Calculated properties

formula  case  method  remark  result
amorphous WO3 with 4.1 OH per nm² (a model of tungsten's native oxide), carrying the product of O-H* + MoOF4 → O-MoOF3* + HF  reaction MoOF3* + H2 → MoHOF2* + HF, 1.46 nm² cell  ωB97M-V//r²SCAN+rVV10  not checked against measurements; one patch of a glass that a learned potential made; the precursor's own reaction is doubtful  activation barrier (from the adsorbed state) 1.60 eV; transition-state energy (relative to the separated reactants) 1.58 eV; reaction energy (from the separated reactants to the adsorbed products) 1.07 eV; reaction energy (from the separated reactants to the separated products) 1.40 eV; reaction energy (from the separated reactants to the separated products, with the surface annealed) 1.01 eV; desorption energy of the gaseous product 0.33 eV
pristine Ru(0001)  reaction Ru(EtCp)2 → C14H17Ru* + H* (by C-H scission; Ru(EtCp)2 = bis(ethylcyclopentadienyl)ruthenium) at a full inhibitor layer of (dimethylamino)dimethyl(octyl)silane (bound by SiMe2(nOct)(NMe2) → SiC12H28N* + ½ H2; 1.9 per nm²), 1.57 nm² cell, gas at 10 Pa  transition-state theory on r²SCAN+rVV10  not checked against measurements; with estimated vibrations  Arrhenius activation energy of the reaction from the adsorbed state (250 °C) 0.84 eV; log10 of the prefactor of the reaction from the adsorbed state in s⁻¹ (250 °C) 12.8; log10 of the rate constant of the reaction from the adsorbed state in s⁻¹ (250 °C) 4.7; log10 of the reverse rate constant in s⁻¹ (250 °C) 6.4; log10 of the reaction probability per collision (250 °C) -4.5
OH-covered m-HfO2(-111) (terminal hydroxyls: 2.3 nm⁻², bridging hydroxyls: 2.3 nm⁻²)  reaction O-H* + Ru(EtCp)2 → O-Ru(EtCp)* + EtCpH (Ru(EtCp)2 = bis(ethylcyclopentadienyl)ruthenium) at a full inhibitor layer of aniline (bound by aniline + OH* → C6H6N* + H2O; 4.6 per nm²), less one molecule per cell,, 1.31 nm² cell  r²SCAN+rVV10  not checked against measurements; from a constrained structure, not a true saddle  transition-state energy (relative to the separated reactants) 5.62 eV; activation barrier (from the adsorbed state) 6.44 eV; shift of the transition-state energy by the inhibitor (inhibited less uninhibited surface, each at its best site) 4.70 eV
a-Al2O3 with a surface OH coverage of 7.2 per nm²  reaction O-H* + MoO2Cl2 → O-MoO2Cl* + HCl at a full inhibitor layer of (dimethylamino)dimethyl(3,3,3-trifluoropropyl)silane (bound by SiMe2(C2H4CF3)(NMe2) + H* → SiC5H10F3* + C2H7N; 1.8 per nm²), 1.11 nm² cell, gas at 10 Pa  transition-state theory on rev-vdW-DF2//r²SCAN+rVV10  not checked against measurements; from a constrained structure, not a true saddle; one patch of a glass that a learned potential made; the separated products may be too high; the slab has a lower form; with estimated vibrations  log10 of the net rate per site in s⁻¹, ignoring competing reactions (250 °C) -8.2; log10 of the net rate per site in s⁻¹, ignoring competing reactions (400 °C) -6.8; log10 of the net rate per site in s⁻¹, ignoring competing reactions (550 °C) -5.9